| compound | symmetry | functional | density of states within about 0.2 eV of the Fermi level [states/eV per atom] | mean Fermi velocity [10⁵ m/s] | spin polarisation near the Fermi level [%] | largest spin moment on one atom [μB] |
|---|---|---|---|---|---|---|
| MnFeCoSn | F$\bar{4}$3m | r2SCAN | 1.033 | 2.653 | -51.31 | 3.134 |